Calculated properties

r2SCAN meta-GGA run on Hg2V2O7 [C2/m] finished: E_form = -1.77 eV atom⁻¹
Stillinger-Weber (force field) run on HgZnS2 [Pmn2_1] finished: bulk modulus B = 74 GPa